Calculated properties

With SevenNet-l3i5 (machine-learned potential), we obtain for ordered Hg0.5Zn0.5S (No. 8) (-1.5% biaxial strain in the (010) plane) an energy relative to the unstrained cell of 2.767 meV/atom and a mean in-plane stress, positive in tension of -1.246 GPa.